When Co$_{3}$Ru$_{5}$Ge$_{2}$Si$_{6}$ (P4mm, #99) is calculated with MACE-MPA-0 (machine-learned potential), the K$_{0}$ is 267 GPa.
We ran DFT-PBEsol on Bi$_{3}$Au$_{2}$ (P6$_{3}$/mmc, #194) and found that its K$_{0}$ is 81 GPa.
When Bi$_{3}$Pd$_{2}$Zr$_{4}$Sb$_{3}$ (Fmm2, #42) is calculated with PET-OMat-S (machine-learned potential), the K$_{0}$ is 91 GPa.
When Mg$_{2}$SeTe (I$\bar{4}$2d, #122) is calculated with PBEsol+D3, the K$_{0}$ is 43 GPa.
When Au$_{3}$Co$_{2}$Ti$_{3}$ (P$\bar{6}$2m, #189) is calculated with DFT-PBEsol, the K$_{0}$ is 181 GPa.
When InPd$_{3}$ (Fmmm, #69) is calculated with DFT (r2SCAN), the K$_{0}$ is 162 GPa.
We ran PET-MAD-S 1.6 (machine-learned potential) on Ga$_{2}$ZnPoTe$_{3}$ (Cm, #8) and found that its K$_{0}$ is 34 GPa.
We ran PET-OMat-S (machine-learned potential) on InCd$_{4}$Rh$_{6}$Mn (Amm2, #38) and found that its K$_{0}$ is 137 GPa.
When InPtMg (I4mm, #107) is calculated with DFT-PBEsol, the K$_{0}$ is 108 GPa.
When Pd$_{3}$NiRh$_{8}$Ti$_{4}$ (I4/mmm, #139) is calculated with PET-OMat-S (machine-learned potential), the K$_{0}$ is 210 GPa.
When AuNiPdTi (I$\bar{4}$m2, #119) is calculated with EAM (force field), the K$_{0}$ is 137 GPa.
When In$_{2}$Ni$_{5}$Co (I4/mmm, #139) is calculated with SevenNet-0 (machine-learned potential), the K$_{0}$ is 157 GPa.
We ran DFT-PBEsol on AlV$_{3}$Zr$_{2}$ (R$\bar{3}$m, #166) and found that its K$_{0}$ is 141 GPa.
When Hg8SeTe7 (P-42m) is calculated with N12, the K$_{0}$ is 38 GPa.
We ran DFT (r2SCAN) on Zn$_{3}$SiGe$_{2}$P$_{6}$ (C2, #5) and found that its K$_{0}$ is 88 GPa.
When Co4Pd5PtNi2 (P1) is calculated with EAM (force field), the K$_{0}$ is 187 GPa.
We ran DFT (r2SCAN) on Bi$_{2}$AuCa (I4/mmm, #139) and found that its K$_{0}$ is 50 GPa.
We ran MACE-MPA-0+D3(BJ) (machine-learned potential) on Al$_{2}$Si$_{2}$O$_{7}$ (C2/m, #12) and found that its K$_{0}$ is 183 GPa.
We ran DFT-PBEsol on BiFr$_{3}$ (I4/mmm, #139) and found that its K$_{0}$ is 10 GPa.
When Cu$_{2}$Pd$_{3}$V (P4/mmm, #123) is calculated with PET-MAD-S 1.6 (machine-learned potential), the K$_{0}$ is 153 GPa.
We ran DFT-PBEsol on MnLiNaIBr$_{3}$ (P1, #1) and found that its K$_{0}$ is 6 GPa.
When In$_{2}$Pt$_{4}$YCa (P$\bar{6}$m2, #187) is calculated with DFT-PBEsol, the K$_{0}$ is 121 GPa.
When ZrHfAsP (P$\bar{6}$m2, #187) is calculated with DFT-PBEsol, the K$_{0}$ is 143 GPa.
When InSnAu$_{4}$Sb$_{2}$Bi$_{4}$ (Pm, #6) is calculated with DFT-PBEsol, the K$_{0}$ is 75 GPa.
When Al$_{2}$NbSr$_{3}$O$_{9}$ (P$\bar{3}$m1, #164) is calculated with MACE-MPA-0 (machine-learned potential), the K$_{0}$ is 156 GPa.
When Ag$_{6}$RbCsS$_{4}$ (C2/m, #12) is calculated with hybrid DFT (HSE06), the K$_{0}$ is 10 GPa.
We ran SevenNet-0 (machine-learned potential) on Ag$_{2}$CO$_{3}$ (P2$_{1}$/m, #11) and found that its K$_{0}$ is 41 GPa.
When Hg$_{3}$MgSTe$_{3}$ (Pm, #6) is calculated with MACE-MPA-0 (machine-learned potential), the K$_{0}$ is 36 GPa.
When Ga$_{2}$ZnAu$_{2}$ (P$\bar{3}$m1, #164) is calculated with PET-OMat-S (machine-learned potential), the K$_{0}$ is 76 GPa.
When AlZr$_{4}$N$_{2}$ (Cmcm, #63) is calculated with hybrid DFT (HSE06), the K$_{0}$ is 172 GPa.
When CuNi$_{4}$ (I4/mmm, #139) is calculated with EAM (force field), the K$_{0}$ is 167 GPa.
When CdSiSb2 (I-42d) is calculated with hybrid DFT (HSE06), the K$_{0}$ is 52 GPa.